formula	symmetry	case	functional	remark	result
ordered MoS1.5Te0.5	-	nanosheet, -3% in-plane biaxial strain	Stillinger-Weber (force field)	-	elastic strain energy 21.43 meV per atom; average in-plane stress σ2D (+ tensile, − compressive) -4.083 N/m
LaTe3	-	nanosheet, +1% in-plane biaxial strain	PET-MAD-S 1.6 (machine-learned potential)	-	elastic strain energy 2.509 meV per atom; average in-plane stress σ2D (+ tensile, − compressive) 1.580 N/m
WAs2	C2/m	-1.5% uniaxial deformation along [100]	PET-OMat-S (machine-learned potential)	-	elastic strain energy 2.472 meV per atom; axial stress under uniaxial loading (tensile positive) -3.095 GPa
WSeTe	P63mc	under biaxial strain of +1.5% in the (0001) plane	r²SCAN+D3(BJ)	-	elastic strain energy 6.104 meV per atom; ⟨σ∥⟩ (tension positive) 2.795 GPa
Ir3Rh	C2/m	[100]–[010] shear strain: +2.25%	MACE-MPA-0 (machine-learned potential)	-	elastic strain energy 4.157 meV per atom; stress in shear 4.136 GPa
Hf5ZrN6	P-62m	+1.5% uniaxial deformation along [0001]	CHGNet 0.3.0 (machine-learned potential)	-	elastic strain energy 1.915 meV per atom; axial stress under uniaxial loading (tensile positive) 3.519 GPa
1T-HfSe2	-	under biaxial strain of -4.5% in the (0001) plane	optB86b-vdW	-	elastic strain energy 45.89 meV per atom; ⟨σ∥⟩ (tension positive) -6.663 GPa
BaSrBi	Imm2	-3.6% biaxial strain in the (100) plane	PET-OMat-S (machine-learned potential)	-	elastic strain energy 21.06 meV per atom; ⟨σ∥⟩ (tension positive) -2.281 GPa
MgCdS2	R-3m	+1.5% biaxial strain in the (0001) plane, other dimensions held	PET-OMat-S (machine-learned potential)	-	elastic strain energy 4.381 meV per atom; ⟨σ∥⟩ (tension positive) 2.335 GPa
ordered Hf0.5Zr0.5Cl4	P2	under biaxial strain of -0.75% in the (001) plane	PET-OMAD-S+D3(BJ) (machine-learned potential)	-	elastic strain energy 0.348 meV per atom; ⟨σ∥⟩ (tension positive) -0.307 GPa
ordered In0.6Al0.4As	Cm	under biaxial strain of +0.75% in the (001) plane	r²SCAN	-	elastic strain energy 0.972 meV per atom; ⟨σ∥⟩ (tension positive) 0.814 GPa
NaNCO	R3m	+2.4% uniaxial deformation along [0001]	LDA	-	elastic strain energy 2.114 meV per atom; axial stress under uniaxial loading (tensile positive) 2.220 GPa
hcp Co	-	(0001)-plane biaxial strain: -4.5%, cell clamped out of plane	MEAM (force field)	-	elastic strain energy 74.41 meV per atom; ⟨σ∥⟩ (tension positive) -26.94 GPa
PbGeCSi	P3m1	under biaxial strain of -3.6% in the (0001) plane	PW91	doubtful: it includes the strain energy of another functional's geometry	elastic strain energy 58.16 meV per atom
Pb2Sn2S3Se	R3m	[0001]–[1-100] shear strain: +1.8%	LDA	-	elastic strain energy 1.425 meV per atom; stress in shear 0.947 GPa
Fe6Co5Ni	Cmmm	under biaxial strain of +1% in the (100) plane	EAM (force field)	-	elastic strain energy 0.820 meV per atom; ⟨σ∥⟩ (tension positive) 1.203 GPa
18H-SiC	-	under biaxial strain of -2% in the (11-20) plane	Tersoff (force field)	-	elastic strain energy 15.16 meV per atom; ⟨σ∥⟩ (tension positive) -12.47 GPa
LaBiAl2O6	I-42m	+3.6% biaxial strain in the (001) plane, other dimensions held	r²SCAN	-	elastic strain energy 34.70 meV per atom; ⟨σ∥⟩ (tension positive) 13.34 GPa
TiGeO4	P21/c	-3% uniaxial deformation along [100]	PET-MAD-S 1.6+D3(BJ) (machine-learned potential)	-	elastic strain energy 7.007 meV per atom; axial stress under uniaxial loading (tensile positive) -7.474 GPa
BaAg2O2	I41/amd	(110)-plane biaxial strain: +1%, cell clamped out of plane	PBEsol	-	elastic strain energy 1.840 meV per atom; ⟨σ∥⟩ (tension positive) 1.796 GPa
SnPtS2Se2	Pm	(001)-plane biaxial strain: +4.5%, cell clamped out of plane	PET-OMAD-S+D3(BJ) (machine-learned potential)	doubtful: it relaxed to a cell whose proportions differ from the given one's by over 8%	elastic strain energy 48.97 meV per atom; ⟨σ∥⟩ (tension positive) 8.092 GPa
bixbyite In2O3	Ia-3	-3% biaxial strain in the (001) plane	r²SCAN	doubtful: two programs disagree under PBEsol	elastic strain energy 19.98 meV per atom
rhombohedral perovskite RbGeI3	-	under biaxial strain of +1.5% in the (10-10) plane	PET-MAD-S 1.6 (machine-learned potential)	-	elastic strain energy 0.924 meV per atom; ⟨σ∥⟩ (tension positive) 0.228 GPa
Ag5NiSn2	Pmmn	under biaxial strain of +1.6% in the (100) plane	PET-OMat-S (machine-learned potential)	-	elastic strain energy 2.402 meV per atom; ⟨σ∥⟩ (tension positive) 1.286 GPa
WMo3N4	P2/m	+2.4% biaxial strain in the (010) plane	PET-OMAD-S (machine-learned potential)	-	elastic strain energy 23.24 meV per atom; ⟨σ∥⟩ (tension positive) 15.78 GPa
Si7Ge4Sn3	Cm	(010)-plane biaxial strain: +3.6%, cell clamped out of plane	optB88-vdW	-	elastic strain energy 28.15 meV per atom; ⟨σ∥⟩ (tension positive) 4.670 GPa
CoPd3Si4	Pm	under biaxial strain of -1.2% in the (001) plane	PET-MAD-S 1.6 (machine-learned potential)	-	elastic strain energy 3.149 meV per atom; ⟨σ∥⟩ (tension positive) -3.046 GPa
K2PtC2	P-3m1	+1.5% biaxial strain in the (11-20) plane	PET-OMat-S (machine-learned potential)	-	elastic strain energy 6.388 meV per atom; ⟨σ∥⟩ (tension positive) 2.633 GPa
Zr3NbC4	R-3m	-1.2% uniaxial deformation along [1-100]	SevenNet-0 (machine-learned potential)	-	elastic strain energy 1.936 meV per atom; axial stress under uniaxial loading (tensile positive) -4.010 GPa
MgZnSi2As4	I-4	-3.6% uniaxial deformation along [110]	MACE-MPA-0 (machine-learned potential)	-	elastic strain energy 7.035 meV per atom; axial stress under uniaxial loading (tensile positive) -2.715 GPa
willemite-II Si3N4	I-43d	uniaxially strained by +1.5% along [111], zero transverse strain	PET-OMat-S+D3(BJ) (machine-learned potential)	-	elastic strain energy 3.648 meV per atom; axial stress under uniaxial loading (tensile positive) 8.003 GPa
Li2TaNbO6	R-3	uniaxially strained by +1.5% along [0001], zero transverse strain	SevenNet-l3i5 (machine-learned potential)	-	elastic strain energy 1.894 meV per atom; axial stress under uniaxial loading (tensile positive) 3.664 GPa